PBEsol on HSE06 geometries run on cubic boron nitride [F-43m], C_B–Si_B, charge +1, spin 1/2, about Cs symmetry, nucleus: B with 4 N at 1.54 to 1.60 Å, 2.59 Å from the atom with the most spin, mean of 2 alike (remark: this charge is never the stable one) finished: ¹¹B isotropic HFCC = 4.35 MHz, dipolar hyperfine coupling T of ¹¹B (A∥ = a_iso + 2T) = 1.18 MHz, ¹¹B nuclear quadrupole coupling eQV_zz/h = -0.56 MHz, Voronoi atomic spin population ρ = 0.011 electrons